Computed values

When Ti1 W2 (No. 139) is calculated with PET-OMAD-S (machine-learned potential) (remark: without LO-TO splitting), the top optical phonon is 249 cm-1. We ran PBEsol on Mg1 S3 Zn2 (No. 119) (remark: without LO-TO splitting) and found that its top optical phonon is 386 cm-1.